Calculated properties

polar orthorhombic hafnium(IV) oxide (Pca21, no. 29), complex of a vacant oxygen site and titanium incorporated on the hafnium sublattice (Va_O–Ti_Hf), charge +1, spin 1/2, on the O site with 4 Hf at a mean 2.18 Å, about C1 symmetry, nucleus: Ti with 6 O at 1.91 to 2.30 Å, part of the defect and with the most spin by r2SCAN on HSE06 geometries (remark: transition-metal guests' couplings missed their lab check; the electron may be partly the host's own; the orbital term is left out, and may be large; in a test radical the isotropic part was over 25% off the all-electron value) -> dipolar hyperfine constant T for ⁴⁷Ti (A∥ = a_iso + 2T) 12.3 MHz
periclase (magnesium monoxide), titanium incorporated on the magnesium sublattice (Ti_Mg), charge 0, spin 1, about C2h symmetry, nucleus: Ti with 6 O at 2.14 to 2.19 Å, part of the defect and with the most spin by DD-PBE0 on HSE06 geometries (remark: transition-metal guests' couplings missed their lab check; the orbital term is left out, and may be large) -> dipolar hyperfine constant T for ⁴⁷Ti (A∥ = a_iso + 2T) -6.95 MHz
rutile titanium(IV) oxide, platinum incorporated on the titanium sublattice (Pt_Ti), charge -1, spin 1/2, about D2h symmetry, nucleus: Ti with 6 O at 1.91 to 2.01 Å, 2.95 Å from the atom with the most spin, mean of 2 alike by PBEsol on HSE06 geometries (remark: hardly checked against measurements for such a metal; the orbital term is left out, and may be large) -> dipolar hyperfine constant T for ⁴⁷Ti (A∥ = a_iso + 2T) -0.49 MHz